PBE predicts that ScTaFeCo(110) surface (P4mm) (thickness t = 8.7 Å) has a work function φ of 4.11 eV.
LDA gives a sheet of Si2AsP a calculated largest Eg near the Fermi energy of 1.782 eV and a calculated E_LUMO − E_HOMO of 1.782 eV.
PBEsol predicts that Fe substituting for Co in RhCo (P-6m2) (1 in 18) has an a of 2.620 Å, a c of 4.139 Å, a mean dopant-site bond length (CN = 12) of 2.603 Å and a relative change in volume per atom of 0.196 %.
PET-OMat-S (machine-learned potential) gives CrMnAlSb (P2₁) a K0 of 115 GPa.
r²SCAN predicts that β-MnB(001) surface (thickness t = 6.1 Å) has a D(E) averaged from about 0.2 eV below to about 0.2 eV above EF of 0.585 states/eV per atom, a DOS spin polarization near EF of -12.45 % and a maximum site-projected spin moment of 3.268 μ_B.
revPBE predicts that rock-salt LuBi(001) surface (thickness t = 9.3 Å) (remark: doubtful) has a D(E) averaged from about 0.2 eV below to about 0.2 eV above EF of 0.128 states/eV per atom.
r2SCAN+rVV10 gives a 2D sheet of BN (P6̄m2) (3L) a cleavage energy Ecl of 0.41 J/m^2.
PET-MAD-S 1.6 (machine-learned potential) gives SrB₆(110) surface (Pm3̄m) (thickness t = 5.9 Å) a γ_surf of 3.25 J/m^2.
r²SCAN predicts that a (101̄0)-oriented film of AlCu (~7 Å thick ({211} of the parent cubic lattice), outermost Cu replaced by Ag) has a work function φ of 4.32 eV.
PBE gives a neutral Ti-on-Hf antisite defect (Ti_{Hf}) in ordered Ti₀.₅Hf₀.₅O₂ (Pmma) (24-atom host supercell, chemical potentials taken from the elemental phases) (remark: doubtful) an E_form of 0.90 eV.
PBE+D3(BJ) predicts that MgSn₃O₄ (Cm) has a mean interlayer distance of 11.33 Å.
PBE predicts that a (0001) film of Mg3Sn (about 10 Å thick) has a work function φ of 3.32 eV.
PBEsol gives substitutional Mn on the Co site (Mn_{Co}) in WCoSi₄ (P4/mmm) (sublattice concentration 1/4) an a of 3.497 Å, a c of 6.814 Å, a mean dopant-site bond length (CN = 8) of 2.322 Å and a relative change in volume per atom of -0.018 %.
PET-OMat-S+D3(BJ) (machine-learned potential) predicts that ordered Si₀.₅Ge₂.₅N₄ (I4̄) has a mean atomic volume of 11.1 Å^3/atom.
r²SCAN gives Hf₂TiCN₂ (P3m1) a D(E) averaged from about 0.4 eV below to about 0.4 eV above EF of 0.278 states/eV per atom.
PET-MAD-S 1.6+D3(BJ) (machine-learned potential) predicts that ordered Ga₁.₅Al₀.₅NP (Cm) has a K0 of 121 GPa.
PBEsol predicts that ordered In₀.₆Ga₀.₂Al₀.₂P(112̄0) surface (R3m) (thickness t = 4.0 Å) has a γ_surf of 0.60 J/m^2.
LDA predicts that ordered FeAl₀.₅Ga₀.₅F₅ (C2/m) has an E_form of -2.76 eV atom⁻¹.
PBE predicts that the (010) surface of TaWMo (Fmm2) (9.2 Å film) has a γ_surf of 2.83 J/m^2.
PET-OMat-S (machine-learned potential) predicts that a neutral Ti vacancy defect (Vac_{Ti}) (site 2 of 2) in ordered Hf₀.₂₅Ti₀.₇₅O₂ (Immm) (36-atom host supercell, chemical potentials taken from the elemental phases) (remark: doubtful: the cell, or its vacuum, may be too small for this result) has an E_form of 13.36 eV.
PET-OMat-S (machine-learned potential) gives YbTlSSe(112̄0) surface (R3m) (thickness t = 8.4 Å) a γ_surf of 0.51 J/m^2.
PBE predicts that substitutional Sb on the Se site (Sb_{Se}) in Li₄PbSe₂I₂ (P4/mmm) (with 25% antimony) has a total spin moment per cell of 1 μ_B and a maximum site-projected spin moment of 0.471 μ_B.
PBEsol predicts that Ni2B (I4/mcm) has an E_form of -0.34 eV atom⁻¹. Measurements on it find a formation enthalpy of -63.8 kJ/mol (tetragonal, 298 K).
PBEsol predicts that Co₂AgCu (P1) has a net spin moment of 0.81 μB/atom.